BeZn2S3 (P3m1) was studied in PBEsol, where its static dielectric constant equals 8.6. Al4P3As (P-4m2) was studied in PBEsol, where its static dielectric constant equals 10.8. Within PBEsol, half-Heusler ZrNiGe (remark: doubtful) is found to have a static dielectric constant of 25.2. Within PBE, YGaN2 (P-4m2) is found to have a static dielectric constant of 14.0. Within PBEsol, HfSiC2 (P3m1) is found to have a static dielectric constant of 18.0. Within PBEsol, ScInN2 (P4/mmm) (remark: doubtful) is found to have a static dielectric constant of 65.5. Within PBEsol, InBN2 (P-4m2) (biaxially strained by -1% in the (001) plane) (remark: doubtful) is found to have a static dielectric constant of 17.5. Within PBEsol, Al3PAsSb (Imm2) (remark: doubtful) is found to have a static dielectric constant of 12.2. Cu2O (Pn-3m) (at 15 GPa) was studied in PBEsol (remark: doubtful), where its static dielectric constant equals 14.0. As measured, Cu2O (Pn-3m) at ambient pressure has a static permittivity of 7.6. Within PBEsol, ScInGaN3 (P3m1) is found to have a static dielectric constant of 47.0. YScN2 (P-4m2) was studied in PBEsol, where its static dielectric constant equals 13.2. rock-salt magnesium sulphide was studied in LDA, where its static dielectric constant equals 14.3. Measurements on it find a static permittivity of 11 (rock salt).